Simulation summary

r²SCAN ΔSCF gives an Y-on-Sn substitution complexed with an Y-on-Sn substitution in alpha-stannous oxide (charge +2, atom: Y with 5 O at 2.12 to 2.25 Å, part of the defect) (remark: such values missed their lab check, which had only other elements; less sure, as charge may have moved towards the hole) an Y 3d binding energy minus that of yttrium substituting for tin in charge state +1 of -0.55 eV and a final-state contribution to the Y 3d core-level shift relative to Y on the Sn site in charge state +1 of 0.42 eV. HSE06 ΔSCF on r²SCAN geometries predicts that an Y-on-Ge substitution complexed with a Si-on-Ge substitution in alpha-quartz germania (P3_121, trigonal) (charge -1, atom: Y with 4 O at 2.10 to 2.12 Å, part of the defect) (remark: such values missed their lab check, which had only other elements) has an Y 3d binding energy minus that of yttrium substituting for germanium in charge state -1 of 0.02 eV. PBEsol ΔSCF on r²SCAN geometries gives a Zr-on-La substitution complexed with an Y-on-La substitution in hexagonal lanthana (charge +1, on the O site with 4 La at 2.37 to 2.45 Å, atom: Y with 7 O at 2.27 to 2.67 Å, part of the defect) (remark: such values missed their lab check, which had only other elements) an Y 3d binding energy minus that of yttrium substituting for lanthanum in charge state 0 of -0.06 eV. PBEsol ΔSCF on r²SCAN geometries predicts that an Y-on-Al substitution complexed with a F-on-O substitution in sapphire (aluminum oxide) (charge -1, atom: Y with 6 O at 2.11 to 3.01 Å and 1 F at 2.14 Å, part of the defect) (remark: such values missed their lab check, which had only other elements) has an Y 3d binding energy minus that of yttrium substituting for aluminum in charge state 0 of -1.13 eV.